insertion IrCl3(g) + SiCl2(g) → Ir(SiCl3)Cl2(g) by PW6B95-D3(BJ)//ωB97X-D3(BJ) (remark: the same calculation in ωB97M-V missed its lab check on transition metals' reaction enthalpies; strong spin-orbit coupling is left out) -> ΔrH(298 K) -312.3 kJ/mol
Ir(CH2CHCH2)(CH2CCH2) adsorbed on Si-terminated IrSi(011) (axes b < a < c) carrying 15.3 preadsorbed Si per nm², simulation cell of 1.57 nm² in the surface plane by optB88-vdW//rev-vdW-DF2 (remark: the same calculation in rev-vdW-DF2 missed its lab check on clean surfaces; the surface itself rearranges; the layer is metastable; it binds differently on the clean surface) -> adsorption energy difference from the bare surface (positive if weaker) -0.89 eV
cubic boron nitride (BN) (space group F-43m), vacancy-assisted diffusion of substitutional Be on B sites, path: the lowest for long-range travel, charge -4 by DFT (r2SCAN) (remark: the pair may not be bound; not checked against measurements) -> minimum eigenvalue of ΔPij = Pij(saddle) − ⟨Pij(ground state)⟩, averaged over orientations, P being the elastic dipole tensor (positive for expansion) -6.1 eV, intermediate principal value of the saddle-point elastic dipole tensor relative to the orientation-averaged ground state (positive = expansive) -1.6 eV, ΔP_max, largest principal elastic dipole of the transition state after subtracting the orientation-averaged ground-state dipole (positive for dilatation of the crystal) 14.4 eV
beta-silicon nitride, vacancy-C pair (VN–CN), at N sites with 3 Si neighbors (average 1.74 Å) and 3 Si neighbors (average 1.74 Å), spin moment 0 μB in the -2 charge state and 1 μB in the -3 charge state by HISS (remark: the pair isn't bound at some charges; such barriers missed their lab check, and real ones can be far lower) -> classical activation energy for electron capture at charge -2, from the CC diagram 0.08 eV, activation barrier for capture of an electron at charge -2, Marcus model 0.08 eV
amorphous mixed oxide of indium, gallium and zinc in the atomic proportions 1:1:4, In atom (neighbours O at 2.08, 2.08, 2.10, 2.22 and 2.38 Å; nearest metal Zn at 3.00 Å; 2.56 Å from the defect) at an O vacancy (charge +2; the missing O was bonded to 1 In, 1 Ga and 2 Zn; nearest metals Zn at 2.1 Å, Zn at 2.3 Å, Ga at 2.3 Å, In at 2.6 Å and Ga at 2.9 Å) by DFT (r2SCAN) (remark: such values missed their lab check, which had only other elements; a learned potential made the glass) -> indium-115 quadrupolar coupling C_Q 326 MHz, η (EFG) 0.34
Si–O bond cleavage in SiF3-OTi(OH)3 (titanium silicate cluster model) by OH⁻ in aqueous solution, microsolvated by 3 extra waters, 1 mol/L etchant, associative route by B3LYP-D4/C-PCM (remark: this method missed its lab check; the metal has fewer neighbors than in many solids, so may react far more easily than its film; the metal may hold too few waters; forms with a further bridge, which can be much lower, were left out) -> free-energy increase ΔG at 25 °C between the two states identified by ωB97M-V as setting the barrier 72.6 kJ/mol
Cd substituting for Ti at the (11-21)[1-100] symmetric tilt grain boundary in hcp Ti, one Cd atom per 0.25 nm² of boundary, pulled along its normal at 0 K with the lateral lattice held, 36-site bicrystal 5.1 Å across at its narrowest with boundaries 13 Å apart by DFT (PBEsol) (remark: not checked against measurements; a lower structure of the boundary may exist; the cell's two boundaries interact; the boundary hardly binds this guest, so it's unlikely to reach this coverage; usually a few % past an instability) -> theoretical tensile strength from the maximum of the normal stress–strain curve 16.2 GPa
a single Al adatom on Rh(111) under 3% of biaxial tension by r2SCAN+rVV10 (remark: not checked against measurements; the slab's magnetism may be an artefact) -> lowest-barrier direction's hop activation energy 0.251 eV
cubic zinc selenide, Sc incorporated on the Zn sublattice (ScZn), chemical potentials referenced to the elemental phases by r2SCAN with HSE06 band edges (remark: not checked against measurements) -> formation energy (EF = Eg/2) -1.73 eV, stable charge state q at midgap EF 1 e
rhombohedral LaAlO3 (space group R-3c), Hf on Al's site next to interstitial H, in its lowest form at each charge by hybrid DFT (HSE06) (remark: rough, as the host's stress is far from linear; the supercell may bias an open shell's anisotropy; it may have changed its form; not checked against measurements) -> change in defect formation energy at -2% biaxial strain in the (001) plane for charge state +1, with the Fermi level at the VBM 918 meV, strain-induced shift in formation energy for the lowest-energy defect orientation, uniaxial stress along [100], +1% strain, q = +1, EF = E_VBM -112 meV
amorphous In-Zn oxide (In:Zn = 1:1), O atom (bonded to 1 In and 3 Zn; 2.94 Å from the defect) at an O vacancy with one H 4.1 Å away (charge -1; as H on metal; the missing O was bonded to 2 In and 2 Zn; the metals nearest to the vacant site are Zn at 1.6 Å, In at 1.8 Å, In at 2.5 Å, In at 3.1 Å and Zn at 3.3 Å) by HSE06 on r2SCAN geometries (remark: such values missed their lab check; a learned potential made the glass; metals trap two of the electrons, and in HSE06 such forms are almost never as stable as charge +1) -> nuclear quadrupole coupling constant C_Q of ¹⁷O 2.81 MHz
amorphous mixed oxide of indium, gallium and zinc in the atomic proportions 1:4:1, O atom (bonded to 1 In and 3 Ga; 3.22 Å from the defect) at interstitial H (charge -1; as a hydroxyl; nearest metals Ga at 2.5 Å, Ga at 2.5 Å, Ga at 2.7 Å, Ga at 2.9 Å and Zn at 2.9 Å) by LAK on r2SCAN geometries (remark: such values missed their lab check; a learned potential made the glass; metals trap two of the electrons, and in HSE06 such forms are almost never as stable as charge +1; includes a lasting rearrangement of the glass) -> nuclear quadrupole coupling constant C_Q of ¹⁷O 3.32 MHz
Ge(100)-p(2×2) (clean, buckled dimers), surface Ge atom (bonded to 3 Ge, and to Cl of the adsorbate; 0.7 Å below the adsorbate-free surface's top heavy atom) beside intact adsorbed Si2Cl6, adsorbate coverage of 0.78 per nm² by PBEsol ΔSCF on r2SCAN+rVV10 geometries (remark: its lab check passed, but had no case like this; a 3p hole stands in for the 3d one; at best metastable, as a reacted form is lower) -> Ge 3d5/2 BE (vs. E_vac of the adsorbate-free surface, one-point calibration to experiment) 34.30 eV, Ge 3d5/2 CLS relative to the substrate component 0.47 eV
hexagonal ruthenium (Ru) (space group P63/mmc), substitutional Ni (NiRu), supercell with 96 lattice sites by DFT (r2SCAN) -> Ni site moment, m(Ni) 0.00 μB
F-43m AlSb host with germanium incorporated at 1.56% of the antimony lattice positions (2.7×10²⁰ cm⁻³), ordered neutral dopants, r2SCAN+rVV10 lattice parameters of the pristine host, spin-orbit coupling neglected by DFT (r2SCAN) (remark: the same calculation in HSE06 missed its lab check) -> rigid-band optical mass of the undoped host at the same hole density 0.400 m₀, rigid-band unscreened plasma energy of the pristine host at equal hole density 0.960 eV
amorphous SiOₓ with x = 1.75 (modelled as Si40O70), reaction Si-Si + NH3 → Si-NH2 + H-Si of one molecule with one Si-Si bond, at one 2.31 Å bond picked as typical, with the attacked Si bonded to 3 O and 1 Si, and the leaving Si to 3 O and 1 Si at angles of 104°, 112° and 113° to the bond by PBE0-D3(BJ) on r2SCAN+rVV10 geometries (remark: the glass is a bond-switching model) -> calculated Eg (Γ point, unreacted cell without the molecule) 6.37 eV, calculated Γ-point band gap of the supercell in the pre-reaction complex 6.42 eV, calculated Γ-point band gap of the cell at the transition state 5.29 eV, calculated Γ-point electronic gap of the cell in the reaction's final state 6.37 eV
layered hexagonal Al0.75Sc0.25N co-doped with 8.33 cat% Ca and 8.33 cat% Ti, held flat, unstressed, disorder represented by a single Al28Sc12Ti4Ca4N48 quasirandom cell by r2SCAN+rVV10 (remark: not checked against measurements) -> energy relative to the wurtzite phase 81.9 meV per formula unit
gas-phase ligand exchange PtH2(CH3)Cp + BH3 → PtH3Cp + BH2CH3 by transition-state theory with Eckart tunneling on ωB97M-V//ωB97X-D3(BJ) (remark: not checked against measurements; a lower saddle may exist; part of the path wasn't followed, so the barrier may be higher) -> log₁₀ of the rate coefficient in cm³ molecule⁻¹ s⁻¹ at 100 °C in the high-pressure limit -23.0, log₁₀ of the rate coefficient in cm³ molecule⁻¹ s⁻¹ at 200 °C in the high-pressure limit -20.9, log₁₀ of the rate coefficient in cm³ molecule⁻¹ s⁻¹ at 300 °C in the high-pressure limit -19.5, log₁₀ of the rate coefficient in cm³ molecule⁻¹ s⁻¹ at 400 °C in the high-pressure limit -18.5
Nb self-diffusion along the Σ3 (112)[1-10] symmetric tilt grain boundary in bcc Nb by RPBE (remark: the same calculation in r2SCAN missed its lab check; may depend on the cell's width) -> Nb self-interstitial migration energy along [1-10] 1.00 eV
amorphous mixed oxide of indium, gallium and zinc in the atomic proportions 5:1:6, O vacancy with one H 2.4 Å away (charge 0; as H on metal; the missing O was bonded to 2 In and 2 Zn; the metals nearest to the vacant site are In at 1.8 Å, In at 2.0 Å, In at 2.5 Å, Zn at 2.5 Å and Zn at 2.8 Å) by HSE06 on r2SCAN geometries (remark: not checked against measurements; a learned potential made the glass; it may ionize in a larger cell; this form is never the stable one in HSE06) -> standard deviation of the full EPR spectrum due to In, Ga and H hyperfine splittings 305.6 mT, residual In, Ga and H hyperfine-induced ESR width without the dominant nucleus (SD of the full spectrum about its centre) 86.2 mT, unpaired-spin participation ratio relative to the cell size (about 160 atoms) 0.058
amorphous In-Ga-Zn oxide (In:Ga:Zn = 1:2:1), H atom (neighbours Zn at 1.54 Å (which has 3 O), Ga at 1.74 Å (4 O); nearest O at 2.28 and 2.45 Å) at an O vacancy with one H 3.9 Å away (charge -1; as H on metal; the missing O was bonded to 2 Ga and 1 Zn; the metals nearest to the vacant site are Ga at 1.3 Å, Ga at 2.1 Å, In at 2.1 Å, Ga at 3.3 Å and Ga at 3.4 Å) by HSE06 on r2SCAN geometries (remark: such values missed their lab check, which had only other elements; a learned potential made the glass; metals trap two of the electrons, and in HSE06 such forms are almost never as stable as charge +1) -> ²H quadrupole coupling constant C_Q 0.089 MHz, η (EFG) 0.35
corundum (alumina), S incorporated on the O sublattice (SO), charge +1, spin 1/2, about C2 symmetry, nucleus: S with 4 Al at 2.13 to 2.28 Å, part of the defect and with the most spin by hybrid DFT (HSE06) (remark: this charge is never the stable one) -> ³³S quadrupolar coupling constant CQ -40.8 MHz, quadrupole asymmetry parameter 0.07, ∫(ρ↑ − ρ↓) dV over the atom's Voronoi cell 0.636 electrons, local s-channel spin population (PAW-sphere projection) 0.015 electrons, local p-channel spin population (PAW-sphere projection) 0.442 electrons, d-orbital spin population in the atom's PAW sphere 0.001 electrons
α-gallium nitride, Zn-Mg pair (ZnGa–MgGa), total magnetic moment 2 μB for q = 0 and 1 μB for q = -1 by hybrid DFT (HSE06) (remark: depends on the cell's size) -> generalised configuration coordinate offset ΔQ between the 0 and -1 charge states 0.52 amu^½ Å, maximum atomic displacement between charge states 0 and -1 0.03 Å
hydroxylated monoclinic HfO2(-111) surface (2.3 terminal OH/nm², 2.3 bridging OH/nm²), Cl atom (in Cl3HMoO; bonded to Mo) of the adsorbed product of the step O-MoCl4* + H2O → O-MoCl3(OH)* + HCl (earlier: MoCl5 binds at O-H and loses Cl as HCl), adsorbate coverage of 0.76 per nm² by HSE06 ΔSCF on r2SCAN+rVV10 geometries (remark: its lab check passed, but had no case like this; the product may have lower forms) -> Cl 2p3/2 BE (vs. E_vac of the adsorbate-free surface, one-point calibration to experiment) 203.74 eV
amorphous mixed oxide of indium, gallium and zinc in the atomic proportions 1:3:2, O atom (bonded to 1 Ga and 2 Zn; 1.85 Å from the defect) at interstitial H (charge +1; as a hydroxyl; nearest metals Zn at 2.2 Å, Zn at 2.4 Å, In at 2.6 Å, Zn at 2.6 Å and Ga at 2.9 Å) by LAK on r2SCAN geometries (remark: such values missed their lab check; a learned potential made the glass) -> nuclear quadrupole coupling constant C_Q of ¹⁷O 5.19 MHz
HfZrO4 (space group Pc), Sc on Hf's site, net spin 2 μB at charge +1 and 1 μB at charge 0 by HISS + one-dimensional multiphonon theory with HSE06 coupling (remark: the same atoms are lower as another defect; the host also self-traps holes; such values missed their lab check badly, and real capture can be far faster) -> direct non-radiative multiphonon capture cross-section for holes at 300 K, defect initially in charge state 0 1.4e-14 cm²
aqueous-phase hydrolysis of the Ge-O linkage by water in the GeH(SiH3)2-OH cluster representing SiGe, associative mechanism, in pure water, 3 extra water molecules treated explicitly by LC-ωPBE-D3(BJ)/SMD//B3LYP-D4 (remark: this method missed its lab check) -> free energy of the pre-reaction complex with respect to the isolated reactants at 25 °C 14.0 kJ/mol, free energy ΔG of the reaction intermediate referenced to infinitely separated reactants (adduct, 25 °C) 103.2 kJ/mol, Gibbs free energy of the product complex relative to the separated reactants at 25 °C 16.7 kJ/mol
orthorhombic titanium disilicide (TiSi2) (space group Fddd), vacancy-mediated migration of Y, substitutional on the Ti site, paired with V_Ti, lattice parameters a < b < c by DFT (r2SCAN) (remark: this method missed its lab check; an upper bound) -> diffusion activation energy at constant vacancy concentration 3.35 eV
cubic titanium carbide (TiC) (space group Fm-3m), S diffusing interstitially, at the energy minimum S displaces one C atom and sits on its lattice site by r2SCAN + harmonic transition-state theory (remark: not checked against measurements; the lowest interstitial has a host atom off its site, which may take a high barrier to reach; in the undisturbed crystal it would dissolve less, bind to vacancies much more strongly and perhaps move faster; a lower path may have been missed; most of the impurity would be trapped at vacancies, so a measured diffusivity would be lower; reaching this path from the most stable site may cost more) -> log10 diffusivity (m²/s, T = 100 °C) -83.3, log10 diffusivity (m²/s, T = 400 °C) -49.5, log10 diffusivity (m²/s, T = 800 °C) -33.9, effective activation energy of diffusivity, −kB d(ln D)/d(1/T), at 400 °C 5.61 eV, log10 D0 (D0 in m²/s, T = 400 °C) -7.5
ZnSe:Cl (F-43m, [Cl] = 1.4×10²¹ cm⁻³, 6.25% of the Se sublattice), periodic neutral impurities, r2SCAN lattice of the undoped host, spin-orbit coupling neglected by HSE06 on r2SCAN geometries (remark: not checked against measurements; the sampled k-points may miss some valleys) -> EF − EC (undoped host with the same number of electrons in jellium) 1.482 eV
rutile (titanium dioxide), Ga-Ga pair (GaTi–GaTi), charge -1, spin 1/2, about C2 symmetry, nucleus: O with 2 Ga at 2.04 Å and 1 Ti at 2.16 Å, with the most spin by hybrid DFT (HSE06) (remark: this charge is never the stable one) -> smallest-magnitude principal value of the ¹⁷O hyperfine tensor 78.6 MHz, intermediate-magnitude principal value of the ¹⁷O hyperfine tensor 79.2 MHz, ¹⁷O HFC principal value Aii (greatest in magnitude) -319 MHz, core-polarization contribution to the ¹⁷O isotropic hyperfine coupling constant 114 MHz
amorphous mixed oxide of indium, gallium and zinc in the atomic proportions 3:1:1, In atom (bonded to 5 O; 3.49 Å from the defect) at an O vacancy with one H 3.9 Å away (charge -1; as H on metal; the missing O was bonded to 2 In and 1 Zn; the metals nearest to the vacant site are Ga at 1.1 Å, Zn at 1.8 Å, Zn at 2.0 Å, In at 3.3 Å and Zn at 3.4 Å) by DFT (r2SCAN) (remark: such values missed their lab check, which had only other elements; a learned potential made the glass; it may ionize in a larger cell; metals trap two of the electrons, and in HSE06 such forms are almost never as stable as charge +1) -> indium-115 quadrupolar coupling C_Q 142 MHz, η (EFG) 0.36